derived from HSE06, and from the study of a defect (r2SCAN+rVV10, against HSE06's band edges, with one trapped carrier's self-interaction removed) predicts that an arsenic-on-selenium substitution in ZnSe2O5 (space group Pbcn) has an impurity acceptor level depth, measured from the closest band edge of 1.59 eV.
r2SCAN meta-GGA gives Al47Mo7Ti10 (space group Pmmm) a magnetic moment of 0.0 μB/atom.
r2SCAN meta-GGA gives Mg2YbN2 (space group P-3m1) a computed E_gap of 0.0 eV.
Experimentally, CdGa2O4 (Fd-3m) has a formation enthalpy of -324.1 kcal/mol (298 K). r2SCAN meta-GGA predicts that spinel CdGa2O4 (space group Fd-3m) has a formation enthalpy of -1.9 eV/atom.
r2SCANh predicts that LiHf2N3 (space group C2/m) has an atomic volume of 11 Å^3/atom.
r2SCAN+rVV10 gives CaY6ZrCON6 (space group P4/mmm) a bulk modulus of 171 GPa.
r2SCAN meta-GGA gives SnPtCoMn (space group P42/mmc) a magnetic moment of 1.4 μB/atom.
r2SCAN meta-GGA gives the (10-11) surface of Co3MnTa2 (space group R-3m) a surface energy of 2.8 J/m².